Task: estimate the LDA result for RbSrCO3F (space group P-6m2, #187) (+2% biaxial strain in the (10-10) plane).
Answer: calculated smallest direct gap 4.011 eV

Task: estimate the r2SCAN result for Cs2Mg2PAs (space group P4mm).
Answer: volume 30.2 Å³ per atom

Task: estimate the PBEsol result for Sc3ZnGa3Ge2 (space group P-62m, #189).
Answer: formation energy -0.60 eV per atom

Task: estimate the MACE-MPA-0+D3(BJ) (machine-learned potential) result for Cs2CaMgI2Br4 (space group I4/mmm, #139).
Answer: formation energy -1.98 eV per atom

Q: What does HISS give for Ga3Al2AsSb4 (space group R3m, #160)?
A: The volume is 27.4 Å³ per atom.

Task: estimate the TASK result for LiGaF4 (space group Cmmm, #65).
Answer: electron effective mass 0.78 electron masses

Task: estimate the revTPSS result for MgHgZn2Te4 (space group P3m1, #156).
Answer: hole mass (harmonic mean over directions) 0.201 m_e

Q: What does r2SCAN give for Cr2P2O7 (space group C2/m) (remark: not the ground state; without LO-TO splitting)?
A: The highest zone-center phonon is 1136 cm⁻¹.

Q: What does HSE06 give for Li2HgSiS2Se2 (space group C2, #5)?
A: The calculated smallest direct gap is 2.624 eV.

Q: What does HSE06 give for AlB4N5 (space group Imm2, #44)?
A: The calculated smallest direct gap is 4.739 eV.

Q: What does PBEsol give for Sn2Sb2Te5 (space group Cm, #8) (remark: doubtful: differences from other cells or methods may come from unequal k-meshes, smearings or other settings)?
A: The highest zone-centre vibration of the computed cell is 124.9 cm⁻¹.

Q: What does HISS give for Ca2Au (space group Cmce, #64) (+1% uniaxial strain along [100], other dimensions held)?
A: The calculated band gap is 0.00 eV.

Q: What does HSE06 give for Zr3Cu2 (space group I4/mmm, #139) (at 4 GPa) (remark: without LO-TO splitting)?
A: The highest zone-center phonon is 234 cm⁻¹.

Task: estimate the r²SCAN+SOC result for Ba2AuCu (space group R3m) (+2.4% uniaxial strain along [1-100]).
Answer: density of states within about 0.2 eV of the Fermi level 0.661 states/eV per atom and mean Fermi velocity 3.435 10⁵ m/s

Q: What does HSE06 give for Zr4Nb4Al3Ga (space group Amm2) (remark: without LO-TO splitting)?
A: The highest zone-center phonon is 335 cm⁻¹.

Task: estimate the LDA result for Sc2In3YN6 (space group C2/m) (remark: doubtful).
Answer: hole mass (harmonic mean over directions) 0.417 m_e